Calculated properties

With DFT-PBEsol, we obtain for tetragonal AuCuLu10 (I4/mmm) (uniaxially strained by +2.4% along [001], zero transverse strain) a calculated electronic band gap of 0.00 eV.
Calculations on tetragonal Na2RbSbO4 (I-42m) (ε_biax = +3% in the (001) plane) with r²SCAN+D3(BJ) yield a calculated electronic band gap of 3.30 eV.
With DD-r²SCANH, we obtain for orthorhombic NbTaAu3Ag3S8 (C222) a calculated electronic band gap of 2.31 eV.
Calculations on monoclinic GeSi3C3Sn (Cm) with HSE12s yield a calculated electronic band gap of 0.53 eV.
Calculations on monoclinic AuAg2RbS2 (C2/m) (ε_biax = -0.8% in the (010) plane) with r²SCAN+rVV10 yield a calculated electronic band gap of 1.78 eV.
With HISS, we obtain for RbAg3Mg4Sb4 (I4mm) a calculated electronic band gap of 0.00 eV.
Calculations on tetragonal Ga4Sc2Ca4O13 (I-42m) with CAM-B3LYP yield a calculated electronic band gap of 7.98 eV.
Calculations on tetragonal AgCuB2S4 (I-4) (ε_biax = +2.4% in the (100) plane) with hybrid DFT (HSE06) yield a calculated electronic band gap of 2.98 eV.
Calculations on orthorhombic In2NaI3 (Immm) (-4.5% equibiaxial strain in (010), other strain components zero) with DFT (r2SCAN) yield a calculated electronic band gap of 1.53 eV.
With DFT (r2SCAN), we obtain for BaAg2Si2 (I4/mmm) (-2% biaxial strain in the (110) plane) a calculated electronic band gap of 0.00 eV.
With DFT (r2SCAN), we obtain for tetragonal In3Ru (P42/mnm) (ε_biax = +2.4% in the (110) plane) a calculated electronic band gap of 0.30 eV.
With DD-r²SCANH, we obtain for tetragonal AlInP2 (P-4m2) (P = 0.5 GPa) a calculated electronic band gap of 2.33 eV. Experimentally, Al0.5In0.5P (alloy, F-43m) has a smallest direct gap of 2.61 eV (film, 6e+17 carriers per cm³, p-type cladding layer in laser structure, photoreflectance).
With DFT-PBEsol, we obtain for trigonal Hf2YN3 (P-3m1) (-2% axial strain in the [0001] direction) a calculated electronic band gap of 0.00 eV.
With optB88-vdW, we obtain for TlSe-type InKS2 a calculated electronic band gap of 2.04 eV.
With GLLB-SC, we obtain for trigonal Al2In2PAs3 (P3m1) (+2.4% equibiaxial strain in (10-10), other strain components zero) a calculated electronic band gap of 1.08 eV.
With TASK, we obtain for trigonal BiBaPO6 (P312) a calculated electronic band gap of 2.28 eV.